First-principles data

With GGA-PBEsol, we obtain for Al1 I6 In2 Rb1 [R3] a frequency of the lowest Γ-point optical mode (negative values denote imaginary frequencies) of 21.94 cm^-1.

With DFT-LDA, we obtain for barium metatantalate [P-31m] ((0001) biaxial strain, ε = +0.8%) a computed smallest valence-to-conduction band gap at the same k-point of 4.172 eV. In experiments on unstrained BaTa2O6 (tetragonal, P4/mbm), the band gap is 3.8 eV.

Calculations on Cd2 Cu1 Ga1 Se4 [I-4] with OFR2 (remark: doubtful: the gap is so narrow that the bands may be inverted) yield a m_e* of 0.04 mₑ.

With GGA-PBEsol, we obtain for BaSr2Ga4O9 [R32] (on the lattice of BaSr2In4O9) a frequency of the lowest Γ-point optical mode (negative values denote imaginary frequencies) of -235.3 cm^-1.

With N12, we obtain for CaTiIrIn [F-43m] (remark: doubtful) a mean electronic dielectric constant ε_∞ of 26.81 and a static refractive index n(0) averaged over directions of 5.177.

With rev-vdW-DF2, we obtain for CdPb3SSeTe2 [Cm] a computed smallest valence-to-conduction band gap at the same k-point of 0.851 eV.

With r²SCAN, we obtain for B2PBi [R3m] a bulk modulus K of 113 GPa.

Calculations on Fe1 Mn2 Zn1 [F-43m] with r²SCAN yield a theoretical density of 6.966 g/cc, a mean nearest-neighbour (NN) spacing of 2.615 Å, a unit-cell edge length a of 6.040 Å and a Zn-site bond length averaged over the 8 nearest neighbours of 2.615 Å.

Calculations on chalcopyrite zinc germanium nitride ((001) biaxial strain, ε_∥ = +1%, ε_⊥ = 0) with GLLB-SC yield a computed smallest valence-to-conduction band gap at the same k-point of 2.580 eV. Experimentally, unstrained ZnGeN2 (Pna21) has a band gap of 3.2 eV.

With DFT-LDA, we obtain for Co4 Sn1 Zr1 [F-43m] a total magnetic moment per atom of 0.6 μB per atom.

With GGA-PBEsol, we obtain for Hf1 O6 Pb2 Sn1 [R3] a frequency of the lowest Γ-point optical mode (negative values denote imaginary frequencies) of 84.07 cm^-1, a mean electronic dielectric constant ε_∞ of 4.989, a static refractive index n(0) averaged over directions of 2.234 and a birefringence n_∥ − n_⊥ relative to the optic axis of -0.095.

Calculations on P3 Sb1 Sn2 Zn2 [C2] with HSE yield a m_e* of 0.09 mₑ.

Calculations on MgV4InN2 [P-6m2] with HSE (remark: doubtful: it includes the strain energy of another functional's geometry) yield a formation enthalpy of -0.6 eV/atom.

With MACE-MPA-0 (machine-learned potential), we obtain for Ag2 Ca4 Ir1 N2 Rh1 [I4/mmm] an atomic volume of 19 Å^3/atom.

With GW (G0W0@HSE06), we obtain for Mg1 S2 Te1 Zn2 [P3m1] (at the lattice parameters of CdZn2S2Te) a computed smallest valence-to-conduction band gap at the same k-point of 1.923 eV.

With r²SCAN, we obtain for Hf1 O8 Sn3 [I-42m] an ω_max(Γ) of the simulation cell of 743.5 cm^-1.

Calculations on Hf1 Mo1 V4 [F-43m] with PET-OMat-S (machine-learned potential) yield a Voigt–Reuss–Hill shear modulus of 35.62 GPa, a Young's modulus E in the Hill approximation of 99.57 GPa, an elastic constant C11 of 209.1 GPa, an elastic constant C12 of 139.0 GPa, an elastic constant C44 of 35.98 GPa and a Poisson's ratio (Voigt–Reuss–Hill average) of 0.398.

With GGA-PBEsol, we obtain for Al3 As2 In1 P2 [R3m] ((0001) biaxial strain, ε = +2%) a frequency of the lowest Γ-point optical mode (negative values denote imaginary frequencies) of 51.50 cm^-1, a mean electronic dielectric constant ε_∞ of 9.775 and a static refractive index n(0) averaged over directions of 3.127.

Calculations on Ba1 La1 Sn2 Zn2 [P-3m1] with PET-OMat-S (machine-learned potential) yield a formation enthalpy of -0.6 eV/atom.

Calculations on ZnGa4P4S [R3m] (+0.5% biaxial strain in the (11-20) plane) with GGA-PBEsol yield a frequency of the lowest Γ-point optical mode (negative values denote imaginary frequencies) of 54.67 cm^-1, a mean electronic dielectric constant ε_∞ of 9.745 and a static refractive index n(0) averaged over directions of 3.122.

With WC, we obtain for KNaTl2Br4 [P2/m] (remark: doubtful: it includes the strain energy of another functional's geometry) a formation enthalpy of -1.3 eV/atom.

Calculations on Zr4HfRu [P4/mmm] with PET-MAD-S 1.6 (machine-learned potential) (remark: without LO-TO splitting) yield a highest phonon wavenumber at q = 0 (without LO–TO splitting) of 212 cm^-1.

Calculations on Ag1 K2 Na1 O2 [I4/mmm] with GGA-PBEsol yield a m_e* of 0.82 mₑ.

Calculations on YSeI [Pmmn] (-3% biaxial strain in the (001) plane, other dimensions held) with optB88-vdW yield a computed smallest valence-to-conduction band gap at the same k-point of 1.866 eV.